compound; system; functional; Wiberg bond index between Te and the ligand O atom; WBI(Te–O_oxo); Te–hydroxido Wiberg BO
[TeO2(HO2)2(OH)2]²⁻ in aqueous solution; "octahedral, singlet, ligand bound by 2 O, protonated at O ×2; ligand, in any protonation state: peroxide"; ωB97M-V/SMD//B3LYP-D4 with no outer waters; 0.44; 0.84; 0.54